According to LAK + a wind-force scattering model, the hop of a single Re impurity into an adjacent Mo vacancy in molybdenum in Im-3m (migration path of 2.73 Å, initial-to-final site vector (0.5, 0.5, 0.5) in crystal coordinates) (remark: the same calculation in r2SCAN missed its lab check; the scattering model may not suit this case; its sign is often wrong in transition metals) has a wind effective valence times resistivity, K, with the current parallel to the atomic jump (negative sign for a wind force along the electron flow) of 58 uOhm cm.
At the RPBE ΔSCF on r2SCAN+rVV10 geometries level, a C atom (bonded to 2 H, and to 3 Ru of the surface) of intact adsorbed CH2 on O-precovered Ru(0001) (0.25 ML, hcp sites, 2×2) (θ = 0.99 nm⁻²) shows a C 1s binding energy (referenced to the Fermi level, calibrated to one measured line) of 283.58 eV.
According to r2SCAN with HSE06 band edges, fluorine at the nitrogen position in indium mononitride (Δμ_F = -3.76 eV, Δμ_N = -0.2 eV, relative to the elemental phases) (remark: an unsure finite-size correction; not checked against measurements) has a formation energy E_f of the defect with charge +2 for a Fermi level at the top of the valence band of -1.82 eV and an E_form (E_F at midgap) of -1.14 eV.
According to PBE0-D3(BJ)//ωB97X-D3(BJ), the gas-phase dissociation SiCl2(SMe2) → SiCl(SMe2) + Cl (remark: not checked against measurements) has a BDE(0 K) of 4.21 eV.
At the r2SCAN+rVV10 level, the reaction SiH2(g) + CH3* → CH2(SiH3)* (insertion in a surface bond) at a surface Si atom at a step's edge on otherwise H-covered 4H-SiC(000-1) with bilayer steps (a neighbouring Si bears H, 2.62 nm² cell) shows a R(Si-C) in the transition-state geometry, new bond of 2.25 Å, a R(Si-H) in the transition-state geometry, new bond of 1.50 Å, a R(C-H) in the transition-state geometry, bond broken of 1.59 Å and a lower bound on the imaginary mode frequency at the first-order saddle point of 1211 cm-1.
At the r2SCAN+rVV10 level, H2O adsorbed on a full inhibitor layer of butylphosphonic acid (bound by BuPO3H2 + OH* → PC4H10O3* + H2O; 4.7 per nm²) on amorphous Ta2O5 with 4.7×10¹⁴ OH/cm² (supercell area of 1.27 nm²) (remark: one patch of a glass that a learned potential made; the reference surface relaxed to a lower form; the slab has a lower form) shows a shortest oxygen–hydrogen distance, from the molecule to the surface of 1.59 Å, a shortest hydrogen–oxygen distance, from the molecule to the surface of 1.81 Å and a Bader net charge of the adsorbate of 0.02 e.
According to ωB97M-V//ωB97X-D3(BJ), the gas-phase dissociation InCl(NMe2)⁻ → In(NMe2)⁻ + Cl (remark: not checked against measurements) has a D(0 K) of 4.88 eV.
At the PW6B95-D3(BJ)//ωB97X-D3(BJ) level, the reactant complex of the gas-phase abstraction Ru(cymene)(chd) + OH → Ru(cyclo[C(C(CH3)2)CHCHC(CH3)CHCH])(chd) + H2O (doublet; chd: 1,3-cyclohexadiene, cymene: p-cymene) (remark: not checked against measurements) shows a ΔH(298 K) relative to separated reactants of -134.2 kJ mol⁻¹.
According to DFT (r2SCAN), tetragonal P42/nmc HfO2 with Y substituting 12.5% of the cation sites and F substituting 6.25% of the anion sites (unstressed, disorder represented by a single Hf28Y4O60F4 quasirandom cell) (remark: the same calculation in r2SCAN+rVV10 missed its lab check; the tetragonal cell is distorted, and is tetragonal only on average) has a relative energy with respect to the ferroelectric Pca2_1 phase of 35.6 meV per formula unit.
At the transition-state theory on r2SCAN+rVV10 (no better than guessing on published processes) level, the initial uptake of MoCl5 after the inhibitor bis(dimethylamino)dimethylsilane (100 Pa; a layer with a one-molecule gap in each cell wherever it stays) on a-Si3N4 (4.3 NH2/nm², 4.3 NH/nm²) vs. a-SiO2 (4.1 OH/nm²) (precursor gas at 10 Pa) (remark: this method missed its lab check on sticking probabilities; first steps on ideal surfaces, not a film's selectivity; one patch of a glass that a learned potential made; the slab has a lower form; this approach missed its lab check on selectivity) shows a log10[uptake rate on Si3N4 / uptake rate on SiO2] at 250 °C of 4.9.
At the LAK on r2SCAN geometries level, an O atom (neighbours Zn at 1.99 Å (which has 4 O), In at 2.22 Å (6 O), In at 2.22 Å (3 O), In at 2.27 Å (5 O); 3.18 Å from the defect) at an O vacancy (charge +1; the missing O was bonded to 1 In and 3 Zn; nearest metals In at 2.0 Å, Zn at 2.4 Å, Zn at 2.5 Å, Zn at 2.7 Å and Zn at 3.7 Å) in amorphous In-Ga-Zn oxide (In:Ga:Zn = 5:1:6) (remark: not checked against measurements; a learned potential made the glass; this form is never the stable one in HSE06) shows a ¹⁷O isotropic hfcc of -39.0 MHz, a principal ¹⁷O hyperfine coupling constant of smallest magnitude of -28.9 MHz, a ¹⁷O hyperfine tensor eigenvalue of second-largest magnitude of -28.9 MHz and a largest-magnitude principal component of the oxygen-17 hyperfine interaction of -59.2 MHz.
According to DFT (r2SCAN), a substitutional tin dopant paired with a single vacancy in elemental silicon (lowest-energy configuration for each charge state) has a minimum principal component of the elastic dipole tensor, charge state +1, Fermi level at the valence band maximum (positive for expansion) of -15.3 eV, an intermediate principal value of the elastic dipole tensor (positive = expansive) for charge state +1, Fermi level at the VBM of -3.7 eV and an elastic dipole tensor, max. principal value (q = +1, E_F at VBM, > 0 for expansion) of 1.7 eV.
At the HSE06+D3(BJ)//r2SCAN+rVV10 level, a 2-atom Ta cluster on bare monoclinic HfO2(-111) (unreacted with the surface) (remark: the same calculation in r2SCAN+rVV10 missed its lab check; rests on an intact structure that is metastable against reacting with the surface; the heaped form may be barely stable, or a saddle) shows an energy of the heaped or upright form less the flat-lying form of 2.77 eV.
According to r2SCAN+rVV10, the reaction Ru(EtCp)2 → Ru(EtCp)* + EtCp* (Ru(EtCp)2 = bis(ethylcyclopentadienyl)ruthenium) at a full inhibitor layer of acetic acid (bound by AcOH → C2H3O2* + ½ H2; 6.7 per nm²), less one molecule per cell, on bare (111) face of copper (supercell area of 1.48 nm²) (remark: not checked against measurements; a product has no bond to the surface, and might desorb; the inhibitors move aside, over an unknown barrier) has a ΔE_rxn (separated reactants → adsorbed products) of 1.67 eV.
At the hybrid DFT (HSE06) level, a substitutional rhenium dopant in diamond (carbon) (lowest-energy configuration for each charge state) shows a formation energy change ΔE_form of the defect in charge state 0 for a -1.5% hydrostatic change in cell volume of 640 meV, a formation energy change ΔE_form of the defect in charge state 0 for a +1.5% hydrostatic change in cell volume of -623 meV, a formation energy shift for q = 0 under -2% in-plane biaxial strain on (001), energetically preferred orientation of 1385 meV, a formation energy shift for q = 0 under +2% in-plane biaxial strain on (001), energetically preferred orientation of -1533 meV, an E_form(ε = -1%) − E_form(ε = 0), uniaxial σ ∥ [110], q = 0, lowest-energy orientation of 336 meV and an E_form(ε = +1%) − E_form(ε = 0), uniaxial σ ∥ [110], q = 0, lowest-energy orientation of -381 meV.
At the hybrid DFT (HSE06) level, one added water molecule (whole or as two hydroxyls) in amorphous In-Ga oxide (In:Ga = 1:1) (at a site beside a void where it rests at charge 0 as two hydroxyls, with O bonded to Ga at 1.86 Å, In at 2.14 Å, and O bonded to Ga at 2.01 Å, In at 2.41 Å, In at 2.60 Å) (remark: a learned potential made the glass; not checked against measurements, and a related check on crystals missed; one site in one model) shows an energy difference ΔE (two hydroxyls minus intact molecule) of -0.59 eV.
At the PBE0-D3(BJ)//ωB97X-D3(BJ) level, the product complex of the gas-phase reaction Ru(C2H5)Cp(CO)2 + Si(NH2)4 → Ru(NH2)Cp(CO)2 + Si(NH2)3(CH2CH3) (singlet; second reactant: a molecular model of an amino group; surface modeled: silicon nitride) (remark: not checked against measurements) shows a ΔH(298 K) relative to separated reactants of 60.1 kJ mol⁻¹.
According to ωB97M-V//r2SCAN+rVV10, atomic N adsorbed on fluorinated wurtzite ZnO(10-10), with 11.9 F per nm² (coverage 0.75 per nm²) (remark: not checked against measurements; the surface is metastable, as it has a lower form; a bond of the surface opens) has an adsorption energy (negative if bound) of -1.54 eV and an adsorption energy with respect to 1/2 N2(g) of 3.47 eV.
At the rev-vdW-DF2 on r2SCAN+rVV10 geometries level, the reaction Al-O + H2O → Al-OH + H-O of one molecule with one Al-O bond in amorphous phase of Al2SiO5 (one site selected for a low-lying transition state and product, d(Al–O) = 1.7 Å, ∠Al–O–Al = 126°, attacked Al with 4 O neighbors, leaving O with 2 Al) (remark: barely checked against measurements; a learned potential made the glass; other bonds change too; probably about 0.2 eV too low, to judge by coupled cluster on molecules; the search is unsure in glasses with a metal; includes the molecule's move from another atom, where it may react more easily; next to no barrier is left with zero-point energy; the attacked bond doesn't fully break) shows an activation energy relative to the molecule's lowest-energy state next to the bond of 0.04 eV.
At the HSE06-D3(BJ)//r2SCAN+rVV10 level, the etch step (*O)3ZrF + HF(g) + H2O(g) → (*O)2ZrF2···*OH + H2O(g) (HF adding across the Zr-O back bond, with H2O as the proton's relay; Zr in place of the reacting Si atom) on α-cristobalite SiO2(101) with 4.9 single silanols per nm² (1.63 nm² cell) shows a computed thin-slab energy gap before the reaction step, taking surface states into account of 7.64 eV, a vacuum-referenced highest occupied eigenvalue of the slab prior to the step of -9.11 eV, a lowest unoccupied orbital energy of the initial slab on the absolute vacuum scale of -1.47 eV, a computed E_g (thin slab with surface states, after the step, any gaseous product desorbed) of 7.24 eV, an E_HOMO of the reacted slab (E_vac = 0, any gas product removed) of -9.27 eV and an E_LUMO of the reacted slab (E_vac = 0, any gas product removed) of -2.03 eV.
According to r2SCAN+rVV10, initially bare bixbyite In2O3(111), after adsorbing 10.1 HCl per nm² (1.78 nm² cell) (remark: a rebuilt layer, which a real surface needn't reach; from a provisional projection) has a mean Cl-In ICOHP for added Cl bonded to 1 In of -5.27 eV and an ICOBI-derived mean bond order of Cl–In bonds formed by added Cl having 1 In in the first coordination shell of 0.75.
At the a collision-limit estimate on CCSD(T)//PBE0-D3(BJ) level, the gas-phase reaction AlEt3(CO) → AlEt3 + CO (remark: not checked against measurements; at the collision or kT/h limit) shows an upper limit of log10 k∞ (k∞ in s⁻¹) at 200 °C of 13.0.
At the B2GP-PLYP-D3(BJ)//ωB97X-D3(BJ) level, the gas-phase ion-pair formation e⁻ + HfF4(OH2) → HfF4⁻ + H2O⁺ + e⁻ (remark: not checked against measurements) shows a 0 K thermochemical limit for the reaction of 12.84 eV.
According to r2SCAN+rVV10 with HSE06 band edges, an oxygen interstitial in 2H-tungsten(IV) selenide (remark: a further charge may be stable; a lower state may be missing) has an only stable charge state q of 0.00 e.